| crystal | space group | case | functional | absorption coefficient at 614 nm [per μm] | theoretical maximum solar cell efficiency for a film 200 nm thick [%] | ion-clamped dielectric constant within the independent-particle approximation (IPA) |
|---|---|---|---|---|---|---|
| orthorhombic MnFeO₃ | #73 | gap: own, wavelength: 614, thickness: 200 | r²SCAN+U with independent particles and r²SCAN+U's gap | 3.86 | 19.2 | 6.32 |